According to GGA-PBE, a (100) slab of Ge1 N2 O1 Si1 (thickness ≈ 10 Å, indices referred to the ordered cell, As substituted for the outermost N) has a calculated band-gap energy of 1.46 eV.